We ran PET-OMAD-S (machine-learned potential) on Y3GaSe2 (Immm, orthorhombic) (-2% (001) biaxial strain) and found that its volume is 23.1 Å³ per atom.

When Ba2CN2BrI (Cm, monoclinic) is calculated with r2SCAN, the energy of formation is -1.62 eV per atom.

We ran PBEsol on PbTi2O5 (Pmmn) (at 3 GPa) and found that its calculated smallest direct gap is 2.005 eV.

When PtNi5 (P-6m2, hexagonal) is calculated with WC, the net moment is 0.59 μB per atom.

When BeZnSe2 (Cm, monoclinic) is calculated with r2SCAN, the lattice constant a is 12.65 Å, the lattice constant b is 3.815 Å, the lattice constant c is 6.661 Å, the density is 4.868 g/cm³, the mean distance to the nearest neighbour is 2.290 Å and the β of the conventional cell is 99.62 °.

When Al3GaN2PAs (Cm) is calculated with SevenNet-l3i5 (machine-learned potential), the energy of formation is -0.59 eV per atom.

When Sc2HfSnC (P4/mmm, tetragonal) is calculated with PBEsol, the density of states within about 0.2 eV of the Fermi level is 0.515 states/eV per atom, the shear modulus (Hill average) is 88.34 GPa, the Young's modulus (Hill average) is 214.3 GPa, the elastic constant C11 is 248.7 GPa, the elastic constant C12 is 47.99 GPa and the elastic constant C13 is 57.23 GPa.

We ran PBEsol on TaRhNi2 (P4/mmm) (remark: without LO-TO splitting) and found that its top optical phonon is 257 cm⁻¹.